DFT results

Q: What does r²SCAN give for BaNi4Ga6 [No. 187]?
A: The partial DOS of Ba 5d states at EF per eV and Ba atom is 0.28, the partial DOS of Ni 3d states at EF per eV and Ni atom is 0.45, the partial DOS of Ga 4s states at EF per eV and Ga atom is 0.050 and the partial DOS of Ga 4p states at EF per eV and Ga atom is 0.21.

Q: What does r²SCAN give for Ce2Re2Si2C [No. 12]?
A: The partial DOS of Ce 5d states at EF per eV and Ce atom is 0.43, the partial DOS of Ce 4f states at EF per eV and Ce atom is 1.32, the partial DOS of Re 5d states at EF per eV and Re atom is 0.56, the partial DOS of Si 3p states at EF per eV and Si atom is 0.12 and the partial DOS of C 2p states at EF per eV and C atom is 0.060.

Task: estimate the r²SCAN result for ErNi4P2 [No. 136].
Answer: partial DOS of Er 5d states at EF per eV and Er atom 0.50, partial DOS of Ni 3d states at EF per eV and Ni atom 0.83 and partial DOS of P 3p states at EF per eV and P atom 0.38

Q: What does r²SCAN give for Ra2SrPaO6 [No. 12]?
A: The partial DOS of Ra 6d states at EF per eV and Ra atom is 0.037, the partial DOS of Sr 4d states at EF per eV and Sr atom is 0.058, the partial DOS of Pa 6d states at EF per eV and Pa atom is 0.003, the partial DOS of Pa 5f states at EF per eV and Pa atom is 0.23 and the partial DOS of O 2p states at EF per eV and O atom is 0.50.

Task: estimate the r²SCAN result for Zr2Ru5B2P [No. 127].
Answer: partial DOS of Zr 4d states at EF per eV and Zr atom 0.45, partial DOS of Ru 4d states at EF per eV and Ru atom 0.36, partial DOS of B 2p states at EF per eV and B atom 0.10 and partial DOS of P 3p states at EF per eV and P atom 0.079

Task: estimate the r²SCAN result for Ca2NpIr3 [No. 166].
Answer: partial DOS of Ca 3d states at EF per eV and Ca atom 0.24, partial DOS of Np 6d states at EF per eV and Np atom 0.65, partial DOS of Np 5f states at EF per eV and Np atom 1.38 and partial DOS of Ir 5d states at EF per eV and Ir atom 0.42

Task: estimate the r²SCAN result for Ti3Ru [No. 71].
Answer: partial DOS of Ti 3d states at EF per eV and Ti atom 1.11 and partial DOS of Ru 4d states at EF per eV and Ru atom 0.19

Task: estimate the r²SCAN result for ZrTiInAl [No. 99].
Answer: partial DOS of Zr 4d states at EF per eV and Zr atom 0.93, partial DOS of Ti 3d states at EF per eV and Ti atom 1.34, partial DOS of In 5s states at EF per eV and In atom 0.016, partial DOS of In 5p states at EF per eV and In atom 0.23 and partial DOS of Al 3p states at EF per eV and Al atom 0.16

Q: What does r²SCAN give for NpIn7 [No. 225]?
A: The partial DOS of Np 6d states at EF per eV and Np atom is 0.67, the partial DOS of Np 5f states at EF per eV and Np atom is 0.55, the partial DOS of In 5s states at EF per eV and In atom is 0.11 and the partial DOS of In 5p states at EF per eV and In atom is 0.30.

Q: What does r²SCAN give for Sc4Pd2ZnIn [R-3m]?
A: The partial DOS of Sc 3d states at EF per eV and Sc atom is 0.74, the partial DOS of Pd 4d states at EF per eV and Pd atom is 0.26, the partial DOS of Zn 3d states at EF per eV and Zn atom is 0.010, the partial DOS of In 5s states at EF per eV and In atom is 0.033 and the partial DOS of In 5p states at EF per eV and In atom is 0.41.

Q: What does r²SCAN give for Hf2Nb2Al3 [No. 191]?
A: The partial DOS of Hf 5d states at EF per eV and Hf atom is 0.60, the partial DOS of Nb 4d states at EF per eV and Nb atom is 0.62 and the partial DOS of Al 3p states at EF per eV and Al atom is 0.11.

Q: What does r²SCAN give for Pd3Ag4Au [Immm]?
A: The partial DOS of Pd 4d states at EF per eV and Pd atom is 0.39, the partial DOS of Ag 4d states at EF per eV and Ag atom is 0.032 and the partial DOS of Au 5d states at EF per eV and Au atom is 0.086.

Q: What does r²SCAN give for HfTa2Mo [No. 71]?
A: The partial DOS of Hf 5d states at EF per eV and Hf atom is 0.69, the partial DOS of Ta 5d states at EF per eV and Ta atom is 0.92 and the partial DOS of Mo 4d states at EF per eV and Mo atom is 0.69.

Task: estimate the r²SCAN result for La12Zn5Sn [No. 71].
Answer: partial DOS of La 5d states at EF per eV and La atom 1.07, partial DOS of La 4f states at EF per eV and La atom 0.11, partial DOS of Zn 3d states at EF per eV and Zn atom 0.015, partial DOS of Sn 5s states at EF per eV and Sn atom 0.026 and partial DOS of Sn 5p states at EF per eV and Sn atom 0.46

Task: estimate the r²SCAN result for Mg2PtSi2 [No. 127].
Answer: partial DOS of Pt 5d states at EF per eV and Pt atom 0.18 and partial DOS of Si 3p states at EF per eV and Si atom 0.21

Task: estimate the r²SCAN result for Na4MnPu3S8 [No. 166].
Answer: partial DOS of Mn 3d states at EF per eV and Mn atom 0.005, partial DOS of Pu 6d states at EF per eV and Pu atom 0.032, partial DOS of Pu 5f states at EF per eV and Pu atom 2.53 and partial DOS of S 3p states at EF per eV and S atom 0.027

Task: estimate the r²SCAN result for Ag12ZnAl6 [R-3].
Answer: partial DOS of Ag 4d states at EF per eV and Ag atom 0.043, partial DOS of Zn 3d states at EF per eV and Zn atom 0.002 and partial DOS of Al 3p states at EF per eV and Al atom 0.32

Task: estimate the r²SCAN result for MoMnPt6 [P4/mmm].
Answer: partial DOS of Mo 4d states at EF per eV and Mo atom 0.90, partial DOS of Mn 3d states at EF per eV and Mn atom 0.063 and partial DOS of Pt 5d states at EF per eV and Pt atom 0.52

Task: estimate the r2SCAN+rVV10 result for La5Ge2P2 [No. 64].
Answer: partial DOS of La 5d states at EF per eV and La atom 1.17, partial DOS of La 4f states at EF per eV and La atom 0.092, partial DOS of Ge 4s states at EF per eV and Ge atom 0.011, partial DOS of Ge 4p states at EF per eV and Ge atom 0.20 and partial DOS of P 3p states at EF per eV and P atom 0.078

Q: What does r²SCAN give for NbPd2 [No. 71]?
A: The partial DOS of Nb 4d states at EF per eV and Nb atom is 0.97 and the partial DOS of Pd 4d states at EF per eV and Pd atom is 0.25.

Q: What does r2SCAN+rVV10 give for AgSnTe2 [No. 166]?
A: The partial DOS of Ag 4d states at EF per eV and Ag atom is 0.052, the partial DOS of Sn 5s states at EF per eV and Sn atom is 0.17, the partial DOS of Sn 5p states at EF per eV and Sn atom is 0.082, the partial DOS of Te 5s states at EF per eV and Te atom is 0.011 and the partial DOS of Te 5p states at EF per eV and Te atom is 0.24.

Q: What does r²SCAN give for In3Ga4Ge2 [No. 189]?
A: The partial DOS of In 5s states at EF per eV and In atom is 0.13, the partial DOS of In 5p states at EF per eV and In atom is 0.16, the partial DOS of Ga 4s states at EF per eV and Ga atom is 0.098, the partial DOS of Ga 4p states at EF per eV and Ga atom is 0.20, the partial DOS of Ge 4s states at EF per eV and Ge atom is 0.054 and the partial DOS of Ge 4p states at EF per eV and Ge atom is 0.30.

Q: What does r²SCAN give for ZrNiPdAl5 [No. 107]?
A: The partial DOS of Zr 4d states at EF per eV and Zr atom is 0.33, the partial DOS of Ni 3d states at EF per eV and Ni atom is 0.41, the partial DOS of Pd 4d states at EF per eV and Pd atom is 0.16 and the partial DOS of Al 3p states at EF per eV and Al atom is 0.13.

Q: What does r²SCAN give for CrPd5 [No. 189]?
A: The partial DOS of Cr 3d states at EF per eV and Cr atom is 1.83 and the partial DOS of Pd 4d states at EF per eV and Pd atom is 1.14.

Q: What does r²SCAN give for Ra2SrRuO6 [No. 225]?
A: The partial DOS of Ra 6d states at EF per eV and Ra atom is 0.11, the partial DOS of Sr 4d states at EF per eV and Sr atom is 0.087, the partial DOS of Ru 4d states at EF per eV and Ru atom is 2.21 and the partial DOS of O 2p states at EF per eV and O atom is 0.48.

Task: estimate the r²SCAN result for NbPd8Zn2 [C2/m].
Answer: partial DOS of Nb 4d states at EF per eV and Nb atom 1.53, partial DOS of Pd 4d states at EF per eV and Pd atom 0.35 and partial DOS of Zn 3d states at EF per eV and Zn atom 0.012

Q: What does r2SCAN+rVV10 give for Cs2Pb2PaS6 [C2/m]?
A: The partial DOS of Pb 6s states at EF per eV and Pb atom is 0.53, the partial DOS of Pb 6p states at EF per eV and Pb atom is 0.024, the partial DOS of Pa 6d states at EF per eV and Pa atom is 0.21, the partial DOS of Pa 5f states at EF per eV and Pa atom is 0.63 and the partial DOS of S 3p states at EF per eV and S atom is 0.54.

Q: What does r²SCAN give for Ag3Au12In [No. 187]?
A: The partial DOS of Ag 4d states at EF per eV and Ag atom is 0.046, the partial DOS of Au 5d states at EF per eV and Au atom is 0.097, the partial DOS of In 5s states at EF per eV and In atom is 0.11 and the partial DOS of In 5p states at EF per eV and In atom is 0.54.

Task: estimate the r²SCAN result for Au3In2Sb2 [C2/m].
Answer: partial DOS of Au 5d states at EF per eV and Au atom 0.091, partial DOS of In 5s states at EF per eV and In atom 0.13, partial DOS of In 5p states at EF per eV and In atom 0.36, partial DOS of Sb 5s states at EF per eV and Sb atom 0.059 and partial DOS of Sb 5p states at EF per eV and Sb atom 0.48

Q: What does r²SCAN give for YSc2Ag3 [P4/mmm]?
A: The partial DOS of Y 4d states at EF per eV and Y atom is 0.81, the partial DOS of Sc 3d states at EF per eV and Sc atom is 0.91 and the partial DOS of Ag 4d states at EF per eV and Ag atom is 0.062.

Q: What does r²SCAN give for Nb6InGa [No. 148]?
A: The partial DOS of Nb 4d states at EF per eV and Nb atom is 1.39, the partial DOS of In 5s states at EF per eV and In atom is 0.035, the partial DOS of In 5p states at EF per eV and In atom is 0.35, the partial DOS of Ga 4s states at EF per eV and Ga atom is 0.047 and the partial DOS of Ga 4p states at EF per eV and Ga atom is 0.45.

Q: What does r2SCAN+U give for Cu2TaF8 [No. 164]?
A: The partial DOS of Cu 3d states at EF per eV and Cu atom is 0.65, the partial DOS of Ta 5d states at EF per eV and Ta atom is 0.026 and the partial DOS of F 2p states at EF per eV and F atom is 0.022.